DD-PBE0 + transition-state theory with r2SCAN prefactors predicts that a-InGaZnO (In:Ga:Zn = 2:2:1) with one O atom replaced by Cl (site mean) (remark: a learned potential made the glass; not checked against measurements; a lower hop is often missed; one hop doesn't show how mobile it is) has a log10 of the lowest-barrier hop rate per second, charge +1, Cl moving to another site, at 100 °C of -2.7, a log10 of the lowest-barrier hop rate per second, charge +1, Cl moving to another site, at 250 °C of 2.0 and a log10 of the lowest-barrier hop rate per second, charge +1, Cl moving to another site, at 400 °C of 4.5.

HSE06 + transition-state theory with r2SCAN prefactors predicts that interstitial F in amorphous In-Ga-Zn oxide (In:Ga:Zn = 5:1:6) (mean over sites) (remark: a learned potential made the glass; not checked against measurements; a lower hop is often missed; one hop doesn't show how mobile it is) has a log10 of the lowest-barrier hop rate per second, charge -1, F moving to another site, at 100 °C of 0.6, a log10 of the lowest-barrier hop rate per second, charge -1, F moving to another site, at 250 °C of 4.2 and a log10 of the lowest-barrier hop rate per second, charge -1, F moving to another site, at 400 °C of 6.1.

HSE06 (relaxed in HSE06) + transition-state theory with r2SCAN prefactors gives an O vacancy holding one H in amorphous Ga-Zn oxide (Ga:Zn = 1:5) (mean over sites) (remark: a learned potential made the glass; not checked against measurements) a common logarithm of the jump frequency in s⁻¹, lowest-barrier step from H on a metal to a hydroxyl group, charge +1, 100 °C of -4.2 and a common logarithm of the jump frequency in s⁻¹, lowest-barrier step from H on a metal to a hydroxyl group, charge +1, 250 °C of 0.7.

DD-PBE0 + transition-state theory with r2SCAN prefactors predicts that an O vacancy holding one H in amorphous In-W-Zn oxide (In:W:Zn = 3:1:2) (mean over sites) (remark: a learned potential made the glass; not checked against measurements) has a common logarithm of the jump frequency in s⁻¹, lowest-barrier step from H on a metal to a hydroxyl group, charge +1, 100 °C of -0.4, a common logarithm of the jump frequency in s⁻¹, lowest-barrier step from H on a metal to a hydroxyl group, charge +1, 250 °C of 3.4 and a common logarithm of the jump frequency in s⁻¹, lowest-barrier step from H on a metal to a hydroxyl group, charge +1, 400 °C of 5.6.

HSE06 + transition-state theory with r2SCAN prefactors gives a V_O+2H complex in a-InGaZnO (In:Ga:Zn = 1:3:6) (site mean) (remark: a learned potential made the glass; not checked against measurements; a larger cell would probably lower r2SCAN's barrier at some sites) a log10 hop frequency per second over the lowest barrier taking two H bonded to metals to H₂, charge 0, 100 °C of -2.5, a log10 hop frequency per second over the lowest barrier taking two H bonded to metals to H₂, charge 0, 250 °C of 2.0 and a log10 hop frequency per second over the lowest barrier taking two H bonded to metals to H₂, charge 0, 400 °C of 4.5.

HISS + transition-state theory with r2SCAN prefactors gives fluorine incorporated in place of oxygen in an amorphous In-Ga-O network (In-to-Ga ratio of 2 to 1) (site mean) (remark: a learned potential made the glass; not checked against measurements; a lower hop is often missed; one hop doesn't show how mobile it is) a log10 of the lowest-barrier hop rate per second, charge +1, F moving to another site, at 100 °C of -6.4, a log10 of the lowest-barrier hop rate per second, charge +1, F moving to another site, at 250 °C of -0.7 and a log10 of the lowest-barrier hop rate per second, charge +1, F moving to another site, at 400 °C of 2.4.

HSE06 (relaxed in HSE06) + transition-state theory with r2SCAN prefactors gives interstitial oxygen in amorphous indium gallium zinc oxide (In:Ga:Zn = 2:1:3) (site mean) (remark: a learned potential made the glass; not checked against measurements; it may sooner change its charge at most sites; a lower hop is often missed) a log₁₀ of the minimum-barrier O–O bond-hopping rate to another pair of O (per s), charge 0, at 100 °C of -6.9, a log₁₀ of the minimum-barrier O–O bond-hopping rate to another pair of O (per s), charge 0, at 250 °C of -1.1 and a log₁₀ of the minimum-barrier O–O bond-hopping rate to another pair of O (per s), charge 0, at 400 °C of 2.2.

HSE06 + transition-state theory with r2SCAN prefactors predicts that O vacancy in amorphous In–Ti–O with a cation ratio In:Ti of 5:1 (site mean) (remark: a learned potential made the glass; not checked against measurements; leaves out hops that are too fast for the theory, which lowers the mean) has a log10 of the vacancy jump rate in Hz at 400 °C, lowest-barrier jump, charge state +2 of 8.7.

HSE06 (relaxed in HSE06) + transition-state theory with r2SCAN prefactors predicts that oxygen interstitial (O_i) in amorphous In-Ga oxide with In:Ga = 1:5 (site mean) (remark: a learned potential made the glass; not checked against measurements; it may sooner change its charge at most sites; a lower hop is often missed) has a log₁₀ of the minimum-barrier O–O bond-hopping rate to another pair of O (per s), charge 0, at 100 °C of -5.7, a log₁₀ of the minimum-barrier O–O bond-hopping rate to another pair of O (per s), charge 0, at 250 °C of -0.3 and a log₁₀ of the minimum-barrier O–O bond-hopping rate to another pair of O (per s), charge 0, at 400 °C of 2.8.

DD-PBE0 + transition-state theory with r2SCAN prefactors gives O vacancy in amorphous In–Zn–O with a cation ratio In:Zn of 5:1 (site mean) (remark: a learned potential made the glass; not checked against measurements; leaves out hops that are too fast for the theory, which lowers the mean) a log10 of the vacancy jump rate in Hz at 250 °C, lowest-barrier jump, charge state +2 of 7.4 and a log10 of the vacancy jump rate in Hz at 400 °C, lowest-barrier jump, charge state +2 of 8.6.

HISS + transition-state theory with r2SCAN prefactors predicts that interstitial hydrogen in amorphous indium hafnium zinc oxide (In:Hf:Zn = 3:1:2) (site mean) (remark: a learned potential made the glass; not checked against measurements; in r2SCAN it would probably ionise first at some sites) has a common logarithm of the jump frequency in s⁻¹, lowest-barrier step from H on a metal to a hydroxyl group, charge -1, 100 °C of -2.7, a common logarithm of the jump frequency in s⁻¹, lowest-barrier step from H on a metal to a hydroxyl group, charge -1, 250 °C of 1.8 and a common logarithm of the jump frequency in s⁻¹, lowest-barrier step from H on a metal to a hydroxyl group, charge -1, 400 °C of 4.3.

DD-PBE0 + transition-state theory with r2SCAN prefactors predicts that interstitial O₂ in a-InGaZnO with In:Ga:Zn = 1:3:2 (average over sites adjacent to voids) (remark: a learned potential made the glass; not checked against measurements; it may sooner change its charge at most sites; a lower hop is often missed; one hop doesn't show how mobile it is) has a log10 of the per-second rate of O₂ relocation over the lowest barrier, 0 charge state, 100 °C of -13.1, a log10 of the per-second rate of O₂ relocation over the lowest barrier, 0 charge state, 250 °C of -5.8 and a log10 of the per-second rate of O₂ relocation over the lowest barrier, 0 charge state, 400 °C of -1.8.